Simulation summary

A (101)-oriented surface of germanium disulfide (GeS2) (I-42d) (top layer half a plane of S, then S and Ge, from the bulk band edges) was studied in r²SCAN, where its electron affinity equals 3.7 eV.
Within r2SCAN+rVV10, a (010)-oriented surface of cesium samarium zinc telluride CsSmZnTe3 (Cmcm) (top layer Cs, then 2 Te, from the bulk band edges) (remark: 4f levels left out) is found to have an electron affinity of 1.3 eV.
The (0001) surface of AgAsSeO6 (P312) (ending in half a plane of Ag over 3 O, from the bulk band edges) was studied in HSE, where its electron affinity equals 3.9 eV.
A (301)-oriented surface of silver palladium fluoride Ag2PdF4 (I4/mmm) (top layer AgF2, then Pd, from the bulk band edges) was studied in r²SCAN, where its electron affinity equals 4.3 eV.
Within HSE, a (10-11)-oriented surface of lithium niobium fluoride Li2NbF6 (P-31m) (top layer F, then F and Li, from the bulk band edges) is found to have an electron affinity of 4.0 eV.
A (011)-oriented surface of α-SrCr2O4 (top layer half a plane of O, then Sr, from the bulk band edges) was studied in HSE, where its electron affinity equals 1.0 eV.
Within r²SCAN, the (10-10) surface of BaGe4O9 (P321) (ending in 2 O over BaGe2O, from the bulk band edges) is found to have an electron affinity of 4.2 eV.
Within HSE, a (110)-oriented surface of tin tetraborate (SnB4O7) (Pmn21) (top layer O, then Sn, from the bulk band edges) is found to have an electron affinity of 2.1 eV.
A (010)-oriented surface of Cu3Ga2(SeO3)6 (P21/c) (top layer half a plane of O, then Se (out of Se2O), O, O (out of 4 O), 2 Ga (out of CuGa2) and 4 O, from the bulk band edges) was studied in HSE, where its electron affinity equals 4.7 eV.
The (110) surface of CuMg2InSe4 (Cm) (ending in Cu over Se, from the bulk band edges) was studied in HSE, where its electron affinity equals 4.5 eV.
Within r²SCAN, the (111) surface of half-Heusler YNiBi (F-43m) (ending in Y over Ni, from the bulk band edges) is found to have an electron affinity of 2.7 eV.
Within r²SCAN, a (10-11)-oriented surface of SrIrTeO6 (P312) (top layer 2 O, then Ir, from the bulk band edges) is found to have an electron affinity of 4.6 eV.